Computed values

We ran DFT-r2SCAN on a freestanding sheet of SnPtSe₄ and found that its electron affinity is 4.74 eV.
When the (112̄0) InAlPAs surface [R3m] (thickness t = 6.2 Å) is calculated with DFT-HSE06, the ionization potential is 5.69 eV.